DFT results

Compound & Symmetry & System & Functional & Remark & Isotropic ¹⁷O hyperfine coupling a [MHz] & Axial ¹⁷O hyperfine coupling b (A∥ = a + 2b) [MHz] \\
\hline
α-Al2O3 & R-3c & La on Al's site next to interstitial Cu, charge 0, spin 1/2, about C1 symmetry, nucleus: O with 3 Al at 1.77 to 1.87 Å and 1 La at 2.18 Å, 2.38 Å from the atom with the most spin & r2SCAN on HSE06 geometries & this charge is never the stable one; in a test radical the isotropic part was over 25% off the all-electron value & -93.4 & -10.4 \\